First-principles data

[r²SCAN on r²SCAN+rVV10 geometries] clean NiSi(010) surface (indexed in Pnma with b as the shortest axis), surface Ni atom (bonded to 4 Si, and to Cl of the adsorbate; 0.3 Å above the adsorbate-free surface's top heavy atom) beside intact adsorbed HfCl4, 0.89 nm⁻² coverage (remark: the thin slab distorts; the surface is metastable, as it has a lower form): Bader charge of Ni (ground state) = -0.30 e, Bader charge of Ni (with the core hole, counting its charge) = 0.07 e